Calculations on triclinic C16H12Ca3N2O16 [P-1] with r²SCAN+rVV10 yield a carbon 2p occupation number per atom of 2.4, a centre of gravity of the occupied C 2p states with respect to the top of the valence band of -5.06 eV, an oxygen 2p occupation number per atom of 4.8, a centre of gravity of the occupied O 2p states with respect to the top of the valence band of -2.79 eV, a nitrogen 2p occupation number per atom of 3.6 and a centre of gravity of the occupied N 2p states with respect to the top of the valence band of -3.51 eV.
With DFT (r2SCAN), we obtain for monoclinic CrFeAs4 (chromium iron arsenide) [P2/m] a chromium 3d occupation number per atom of 5.0, a mean energy of the filled chromium 3d states measured from the Fermi level of -1.84 eV, an iron 3d occupation number per atom of 6.9, a mean energy of the filled iron 3d states measured from the Fermi level of -1.73 eV, an arsenic 4s occupation number per atom of 1.7 and a mean energy of the filled arsenic 4s states measured from the Fermi level of -10.89 eV.
Calculations on gruzdevite (Hg3Cu6Sb4S12) with DFT (r2SCAN) yield an antimony 5p occupation number per atom of 2.6, a sulfur 3p occupation number per atom of 4.8 and a centre of gravity of the occupied S 3p states with respect to the top of the valence band of -4.10 eV.
Calculations on trigonal La2MgAu4Sn intermetallic [P-3m1] with DFT (r2SCAN) yield a tin 5s occupation number per atom of 1.5, a mean energy of the filled tin 5s states measured from the Fermi level of -7.20 eV, a tin 5p occupation number per atom of 3.0 and a mean energy of the filled tin 5p states measured from the Fermi level of -2.47 eV.
With DFT (r2SCAN), we obtain for hexagonal La3Co3Sn intermetallic [P63/m] a tin 5s occupation number per atom of 1.5, a mean energy of the filled tin 5s states measured from the Fermi level of -6.91 eV, a tin 5p occupation number per atom of 2.9 and a mean energy of the filled tin 5p states measured from the Fermi level of -1.58 eV.
With r²SCAN+rVV10, we obtain for triclinic C10H9BrO2 [P-1] a carbon 2p occupation number per atom of 2.8, a centre of gravity of the occupied C 2p states with respect to the top of the valence band of -5.17 eV, a hydrogen 1s occupation number per atom of 0.6, a centre of gravity of the occupied H 1s states with respect to the top of the valence band of -5.92 eV, an oxygen 2p occupation number per atom of 4.6 and a centre of gravity of the occupied O 2p states with respect to the top of the valence band of -4.39 eV.
Calculations on monoclinic IrCu3Zn intermetallic [P21/m] with DFT (r2SCAN) yield an iridium 5d occupation number per atom of 8.5, a mean energy of the filled iridium 5d states measured from the Fermi level of -2.53 eV, a copper 3d occupation number per atom of 9.8, a mean energy of the filled copper 3d states measured from the Fermi level of -2.96 eV, a zinc 3d occupation number per atom of 10 and a mean energy of the filled zinc 3d states measured from the Fermi level of -7.56 eV.
Calculations on Ba2GaSn3 [Pmm2] with DFT (r2SCAN) yield a tin 5s occupation number per atom of 1.5, a mean energy of the filled tin 5s states measured from the Fermi level of -7.53 eV, a tin 5p occupation number per atom of 3.2 and a mean energy of the filled tin 5p states measured from the Fermi level of -2.49 eV.
With DFT (r2SCAN), we obtain for tetragonal IrLaPN [P4/nmm] a lanthanum 5d occupation number per atom of 1.7, a mean energy of the filled lanthanum 5d states measured from the Fermi level of -3.68 eV, a lanthanum 4f occupation number per atom of 0.2, a mean energy of the filled lanthanum 4f states measured from the Fermi level of -2.61 eV, an iridium 5d occupation number per atom of 7.8 and a mean energy of the filled iridium 5d states measured from the Fermi level of -4.54 eV.
Calculations on monoclinic Au6Sn2Sb (gold tin antimonide) [C2/m] with DFT (r2SCAN) yield an antimony 5s occupation number per atom of 1.9, a mean energy of the filled antimony 5s states measured from the Fermi level of -9.48 eV, an antimony 5p occupation number per atom of 3.4 and a mean energy of the filled antimony 5p states measured from the Fermi level of -4.22 eV.
With r²SCAN+rVV10, we obtain for orthorhombic BPS4 [I222] a boron 2p occupation number per atom of 2.3, a phosphorus 3p occupation number per atom of 2.8, a sulfur 3p occupation number per atom of 4.3 and a centre of gravity of the occupied S 3p states with respect to the top of the valence band of -2.97 eV.
Calculations on monoclinic ScHfCoSi2 (scandium hafnium cobalt silicide) [C2/m] with DFT (r2SCAN) yield a silicon 3p occupation number per atom of 3.1 and a mean energy of the filled silicon 3p states measured from the Fermi level of -3.41 eV.
Calculations on cubic V6PtAs (vanadium platinum arsenide) [Pm-3] with DFT (r2SCAN) yield a vanadium 3d occupation number per atom of 4.0, a mean energy of the filled vanadium 3d states measured from the Fermi level of -1.76 eV, a platinum 5d occupation number per atom of 8.7, a mean energy of the filled platinum 5d states measured from the Fermi level of -4.79 eV, an arsenic 4s occupation number per atom of 1.5 and a mean energy of the filled arsenic 4s states measured from the Fermi level of -12.68 eV.
With r²SCAN+rVV10, we obtain for tetragonal In2GaBi intermetallic [P4/mmm] a gallium 4p occupation number per atom of 1.6, a bismuth 6s occupation number per atom of 1.8, a mean energy of the filled bismuth 6s states measured from the Fermi level of -10.57 eV, a bismuth 6p occupation number per atom of 3.0 and a mean energy of the filled bismuth 6p states measured from the Fermi level of -2.98 eV.
Calculations on tetragonal Y8Ge5Bi [I-4] with DFT (r2SCAN) yield a bismuth 6s occupation number per atom of 1.6, a mean energy of the filled bismuth 6s states measured from the Fermi level of -11.63 eV, a bismuth 6p occupation number per atom of 3.8 and a mean energy of the filled bismuth 6p states measured from the Fermi level of -3.10 eV.
With r²SCAN+U, we obtain for Rb2NaFeO3 [Cmme] a rubidium 4p occupation number per atom of 5.9, a centre of gravity of the occupied Rb 4p states with respect to the top of the valence band of -10.30 eV, an iron 3d occupation number per atom of 5.8, a centre of gravity of the occupied Fe 3d states with respect to the top of the valence band of -4.59 eV, an oxygen 2p occupation number per atom of 5.3 and a centre of gravity of the occupied O 2p states with respect to the top of the valence band of -1.53 eV.